Simulation summary

| formula | symmetry | theory | electric field gradient (EFG) V_zz at copper nuclei [×10²¹ V/m²] | quadrupole asymmetry parameter for copper | unsigned quadrupole coupling constant (QCC) of Cu [MHz] | frequency of the uppermost Cu NQR line [MHz] | electric field gradient (EFG) V_zz at antimony nuclei [×10²¹ V/m²] | quadrupole asymmetry parameter for antimony |
|---|---|---|---|---|---|---|---|---|
| CuSbTe3 | P2_1/m | r2SCAN+rVV10 | -4.53 | 0.22 | 24.1 | 12.1 | -11.7 | 0.50 |